Q: What does PBEsol give for PbSi5C6 [P31m]?
A: The Debye temperature derived from elastic moduli is 804.0 K.